| compound | space group | system | method | remark | result |
|---|---|---|---|---|---|
| BaPt2S3 | #92 | excess electron self-trapped as a small polaron | DFT (r2SCAN) | no self-trapped carrier was found | E_ST 0.00 eV |
| Ba2GeS4 | #62 | antimony incorporated on the germanium sublattice | hybrid DFT (HSE06) | The perfect crystal gains by a distortion that a defect or a carrier set off in another calculation, so it is probably unstable at 0 K, and these numbers are for the undistorted form | (+1/−1) CTL above the VBM 1.67 eV; (+1/−1) CTL below the CBM 1.70 eV |
| 2H-MoS2 | #194 | nitrogen–chlorine defect pair (N_S–Cl_S) | hybrid DFT (HSE06) | - | total magnetic moment in charge state 0 0 Bohr magnetons; total magnetic moment in charge state -1 1 Bohr magnetons |
| (114)-oriented AgIn3As2S2 surface | #115 | terminated by AgIn3As2S2 over AgIn3As2S2 | r²SCAN+rVV10 | - | isotropic part of the surface stress tensor (positive for tension) 0.4 N/m |
| wurtzite ZnO | #186 | copper–chlorine defect pair (Cu_Zn–Cl_O) | hybrid DFT (HSE06) | - | total magnetic moment in charge state +1 1 Bohr magnetons; total magnetic moment in charge state 0 0 Bohr magnetons |
| orthorhombic Ni2Si | - | dilute Sn dopant | DFT (r2SCAN) | it replaces Si; with a chemical potential of -1.27 eV for the replaced atom | heat of solution with respect to the pure elemental solute 0.64 eV |
| rhombohedral CuScO2 | - | nitrogen incorporated on the oxygen sublattice | r²SCAN with HSE06 band edges | further charges may be stable | (0/−1) CTL above the VBM 0.74 eV; (0/−1) CTL below the CBM 2.85 eV |
| AgZn2InTe4 | #121 | indium-on-zinc antisite defect | hybrid DFT (HSE06) | further charges may be stable | (+1/0) CTL above the VBM 1.52 eV; (+1/0) CTL below the CBM 0.01 eV |
| diamond-cubic Si | - | Ge_i diffusion, q=0 | hybrid DFT (HSE06) | - | energy barrier for three-dimensional migration 0.56 eV |
| (010)-oriented CuAlSeS surface | #9 | terminated by Cu over AlSeS, from the bulk band edges | DFT (r2SCAN) | - | conduction band minimum below the vacuum level 3.6 eV |
| (13-3)-oriented Zn3Te2Se surface | #9 | terminated by Zn over Zn4Te4Se2, from the bulk band edges | hybrid DFT (HSE06) | - | ionization potential 5.8 eV |
| (110)-oriented Cr2AlB2 surface | #65 | terminated by a half-occupied layer of Al over B | DFT (r2SCAN) | - | isotropic part of the surface stress tensor (positive for tension) 1.1 N/m |
| wolframite-type ScTaO4 | P2/c | (011) surface, ending in O over Sc | DFT (r2SCAN) | - | surface formation energy 1.4 J m⁻² |
| (101)-oriented anti-Ruddlesden-Popper Ca4Sb2O surface | #139 | terminated by a half-occupied layer of CaO over Ca, from the bulk band edges | r²SCAN+rVV10 | - | ionization potential 2.9 eV |
| BaCoOS | Cmcm | (100) surface, ending in BaCoOS over BaCoOS | DFT (r2SCAN) | - | local magnetic moment of the topmost Co atoms 2.07 Bohr magnetons |
| Li2AmBr6 | #162 | - | hybrid DFT (HSE06) | - | calculated bandgap in the monolayer limit 1.29 eV |
| V2O5 | #63 | chlorine incorporated on the oxygen sublattice, on the 8f position with (x, y, z) = (0, 0.04, 0.12) | r²SCAN+rVV10 with HSE06 band edges | - | (+1/0) CTL above the VBM 2.70 eV; (+1/0) CTL below the CBM 1.00 eV |
| zircon-type ZrSiO4 | - | phosphorus–fluorine defect pair (P_Si–F_O) | PBE0 | - | E_b (F_O^{+1} + P_Si^{+1} -> (F_O–P_Si)^{+2}, positive = bound) -1.16 eV |
| (001)-oriented EuAl3(BO3)4 surface | #5 | terminated by O over O and Al and, on the other side, terminated by O over O and B | DFT (r2SCAN) | - | mean surface energy γ 0.90 J m⁻²; mean tensile surface stress τ (in-plane average) 2.7 N/m |
| Ag6SiO4(SeO4) | #141 | strontium incorporated on the silver sublattice, 8e Wyckoff site, (x, y, z) = (0, 0.25, 0.11) | r²SCAN with HSE06 band edges | - | (+1/0) CTL above the VBM 0.65 eV; (+1/0) CTL below the CBM 0.16 eV |
| (101)-oriented Zr2CuSb3 surface | #115 | terminated by Sb over Cu | DFT (r2SCAN) | - | WF 4.7 eV |
| (010)-oriented Ba3Sb4O surface | #14 | terminated by BaSb over 2 Sb | r²SCAN+rVV10 | - | Δz of surface Sb (positive away from the slab center) 0.15 Å; Δz of surface Ba (positive away from the slab center) -0.20 Å |
| (01-11)-oriented GeSiO4 surface | #152 | terminated by a half-occupied layer of GeO2 over GeO2 and Si | DFT (r2SCAN) | - | surface formation energy 1.3 J m⁻² |
| Pr4Ga2O9 | P21/c | Pr on Ga's site, site 4e at 0.15 0.19 0.62 | r²SCAN with HSE06 band edges | further charges may be stable; 4f levels left out | (0/−2) CTL above the VBM 4.69 eV; (0/−2) CTL below the CBM 0.46 eV |